monoclinic Cs1 K1 Li2 Te4 Zr1 in P2, No. 3 was studied in PET-OMAD-S (machine-learned potential), where its G_VRH equals 6.66 GPa, its Hill Young's modulus EH equals 17.07 GPa, its Poisson's ratio (Hill) equals 0.282, its polycrystalline longitudinal elastic wave velocity vl equals 2.307 km/s, its vt (polycrystal) equals 1.270 km/s and its Debye temperature derived from elastic moduli equals 128.6 K.
Within Stillinger-Weber (force field), orthorhombic Hg4 S2 Se3 Zn1 in Imm2, No. 44 is found to have a G_VRH of 22.37 GPa, a Hill Young's modulus EH of 59.81 GPa, a Poisson's ratio (Hill) of 0.337, a polycrystalline longitudinal elastic wave velocity vl of 3.476 km/s, a vt (polycrystal) of 1.723 km/s and a Debye temperature derived from elastic moduli of 194.9 K.
Within PET-MAD-S 1.6 (machine-learned potential), hexagonal S1 Te1 Y2 in P63/mmc, No. 194 is found to have a G_VRH of 42.88 GPa, a Hill Young's modulus EH of 107.0 GPa, a stiffness matrix element C11 of 113.5 GPa, a stiffness matrix element C12 of 43.01 GPa, a stiffness matrix element C13 of 51.30 GPa and a stiffness matrix element C33 of 119.6 GPa.
cubic Al1 W3 in Pm-3n, No. 223 was studied in PET-OMAD-S (machine-learned potential), where its G_VRH equals 128.9 GPa, its Hill Young's modulus EH equals 329.4 GPa, its stiffness matrix element C11 equals 483.0 GPa, its stiffness matrix element C12 equals 129.4 GPa, its stiffness matrix element C44 equals 104.1 GPa and its Poisson's ratio (Hill) equals 0.278.
half-Heusler LiMgAs was studied in PET-OMAD-S (machine-learned potential), where its G_VRH equals 33.94 GPa, its Hill Young's modulus EH equals 83.44 GPa, its stiffness matrix element C11 equals 93.86 GPa, its stiffness matrix element C12 equals 30.13 GPa, its stiffness matrix element C44 equals 35.40 GPa and its Poisson's ratio (Hill) equals 0.229.
orthorhombic Cd2 In1 La3 Mg3 Sc3 in Imm2, No. 44 was studied in MACE-MPA-0 (machine-learned potential), where its G_VRH equals 21.35 GPa, its Hill Young's modulus EH equals 55.79 GPa, its max. Γ phonon freq. (computed cell) equals 206.3 cm^-1, its formation energy referenced to the F-43m phases of MgLaScIn and MgLaScCd equals 0.714 meV per atom, its Poisson's ratio (Hill) equals 0.306 and its polycrystalline longitudinal elastic wave velocity vl equals 3.910 km/s.
tetragonal Al1 Fe1 Mn2 in P4/mmm, No. 123 was studied in MACE-MPA-0 (machine-learned potential) (remark: doubtful: it relaxed to a cell whose proportions differ from the given one's by over 8%), where its G_VRH equals 58.85 GPa, its Hill Young's modulus EH equals 154.5 GPa, its stiffness matrix element C11 equals 210.8 GPa, its stiffness matrix element C12 equals 71.26 GPa, its stiffness matrix element C13 equals 131.1 GPa and its stiffness matrix element C33 equals 148.2 GPa.
Within PET-MAD-S 1.6 (machine-learned potential), BaLaPd2Sb2 in P-3m1 is found to have a G_VRH of 28.84 GPa, a Hill Young's modulus EH of 75.23 GPa, a stiffness matrix element C11 of 124.6 GPa, a stiffness matrix element C12 of 67.26 GPa, a stiffness matrix element C13 of 35.99 GPa and a stiffness matrix element C33 of 78.07 GPa.
Within GGA-PBEsol, monoclinic Pb1 S1 Sn1 Te1 in P2/m, No. 10 is found to have a G_VRH of 29.21 GPa, a Hill Young's modulus EH of 73.93 GPa, a max. Γ phonon freq. (computed cell) of 183.9 cm^-1, a Poisson's ratio (Hill) of 0.266, a polycrystalline longitudinal elastic wave velocity vl of 3.580 km/s and a vt (polycrystal) of 2.023 km/s.
Rb4Sn3GeSb2Bi2 in Cm was studied in GGA-PBEsol, where its G_VRH equals 12.82 GPa, its Hill Young's modulus EH equals 32.37 GPa, its max. Γ phonon freq. (computed cell) equals 187.2 cm^-1, its formation energy referenced to the P3m1 phases of Rb2Sn2SbBi and Rb2Ge2SbBi equals 7.852 meV per atom, its Poisson's ratio (Hill) equals 0.263 and its polycrystalline longitudinal elastic wave velocity vl equals 2.752 km/s.
rhombohedral Al1 As1 In1 P1 in R3m, No. 160 was studied in PET-OMAD-S (machine-learned potential), where its G_VRH equals 32.43 GPa, its Hill Young's modulus EH equals 83.44 GPa, its stiffness matrix element C11 equals 116.6 GPa, its stiffness matrix element C12 equals 44.05 GPa, its stiffness matrix element C13 equals 34.73 GPa and its stiffness matrix element C33 equals 125.9 GPa.
Within PET-OMat-S (machine-learned potential), CrAu3 in Pm-3m (remark: not the ground state) is found to have a G_VRH of 22.30 GPa, a Hill Young's modulus EH of 62.92 GPa, a max. Γ phonon freq. (computed cell) of 176.7 cm^-1, a Poisson's ratio (Hill) of 0.411, a polycrystalline longitudinal elastic wave velocity vl of 3.098 km/s and a vt (polycrystal) of 1.205 km/s.
trigonal Co2 Ge2 Zn1 in P-3m1, No. 164 was studied in PET-OMat-S (machine-learned potential), where its G_VRH equals 58.26 GPa, its Hill Young's modulus EH equals 152.8 GPa, its stiffness matrix element C11 equals 201.7 GPa, its stiffness matrix element C12 equals 86.57 GPa, its stiffness matrix element C13 equals 87.24 GPa and its stiffness matrix element C33 equals 310.7 GPa.
Within MACE-MPA-0 (machine-learned potential), orthorhombic Hf1 S4 Sc2 in Cmmm, No. 65 is found to have a G_VRH of 49.51 GPa, a Hill Young's modulus EH of 121.4 GPa, a Poisson's ratio (Hill) of 0.226, a polycrystalline longitudinal elastic wave velocity vl of 5.407 km/s, a vt (polycrystal) of 3.216 km/s and a Debye temperature derived from elastic moduli of 392.8 K.
cubic Al1 O1 Sr3 in Pm-3m, No. 221 was studied in SevenNet-l3i5 (machine-learned potential), where its G_VRH equals 21.17 GPa, its Hill Young's modulus EH equals 53.69 GPa, its stiffness matrix element C11 equals 67.09 GPa, its stiffness matrix element C12 equals 24.37 GPa, its stiffness matrix element C44 equals 21.04 GPa and its Poisson's ratio (Hill) equals 0.268.
Within MACE-MPA-0 (machine-learned potential), tetragonal Ga1 Hf1 Ni1 in I4mm, No. 107 is found to have a G_VRH of 52.06 GPa, a Hill Young's modulus EH of 137.9 GPa, a stiffness matrix element C11 of 162.1 GPa, a stiffness matrix element C12 of 112.2 GPa, a stiffness matrix element C13 of 107.9 GPa and a stiffness matrix element C33 of 203.3 GPa.
Within PET-OMat-S (machine-learned potential), hexagonal Ag1 Ga1 Sc1 in P-6m2, No. 187 is found to have a G_VRH of 41.86 GPa, a Hill Young's modulus EH of 107.5 GPa, a stiffness matrix element C11 of 166.3 GPa, a stiffness matrix element C12 of 68.13 GPa, a stiffness matrix element C13 of 48.26 GPa and a stiffness matrix element C33 of 108.5 GPa.
hexagonal Al6 Ti1 Zr1 in P-6m2, No. 187 was studied in PET-OMat-S (machine-learned potential), where its G_VRH equals 56.54 GPa, its Hill Young's modulus EH equals 142.1 GPa, its stiffness matrix element C11 equals 185.0 GPa, its stiffness matrix element C12 equals 53.89 GPa, its stiffness matrix element C13 equals 71.03 GPa and its stiffness matrix element C33 equals 124.1 GPa.
Within PET-OMat-S+D3(BJ) (machine-learned potential), triclinic I6 Pt1 Se2 in P-1, No. 2 is found to have a G_VRH of 9.83 GPa, a Hill Young's modulus EH of 24.57 GPa and a Poisson's ratio (Hill) of 0.250.
KGeAs in P3m1 was studied in PBEsol+D3, where its G_VRH equals 21.14 GPa, its Hill Young's modulus EH equals 53.03 GPa, its stiffness matrix element C11 equals 77.20 GPa, its stiffness matrix element C12 equals 18.68 GPa and its stiffness matrix element C13 equals 21.29 GPa.
monoclinic Al1 As1 Ga3 P1 Sb2 in Pm, No. 6 was studied in GGA-PBEsol, where its G_VRH equals 37.38 GPa, its Hill Young's modulus EH equals 93.62 GPa, its max. Γ phonon freq. (computed cell) equals 403.1 cm^-1, its formation energy referenced to the Pmm2 phases of Ga3AlAsSb3 and Ga3AlAsP3 equals 16.14 meV per atom, its Poisson's ratio (Hill) equals 0.252 and its HV (empirical estimate) equals 5.645 GPa.
monoclinic In8 P5 Sb3 in Pm, No. 6 was studied in GGA-PBEsol, where its G_VRH equals 25.32 GPa, its Hill Young's modulus EH equals 65.87 GPa, its Poisson's ratio (Hill) equals 0.301, its HV (empirical estimate) equals 3.823 GPa, its polycrystalline longitudinal elastic wave velocity vl equals 4.121 km/s and its vt (polycrystal) equals 2.199 km/s.
Within PET-MAD-S 1.6 (machine-learned potential), monoclinic Al1 C4 Ta2 Ti1 in P2/m, No. 10 is found to have a G_VRH of 180.2 GPa, a Hill Young's modulus EH of 442.6 GPa, a Poisson's ratio (Hill) of 0.228, a polycrystalline longitudinal elastic wave velocity vl of 7.322 km/s, a vt (polycrystal) of 4.347 km/s and a Debye temperature derived from elastic moduli of 653.4 K.
Within GGA-PBEsol, orthorhombic Si5 Sn1 in Imm2, No. 44 is found to have a G_VRH of 52.12 GPa, a Hill Young's modulus EH of 129.0 GPa, a Poisson's ratio (Hill) of 0.238, a HV (empirical estimate) of 7.869 GPa and a polycrystalline longitudinal elastic wave velocity vl of 6.820 km/s.